Simulation summary

VAgTl₂Se₄ (Fddd) by r²SCAN+rVV10 => theoretical smallest direct gap including spin–orbit coupling (SOC) 1.13 eV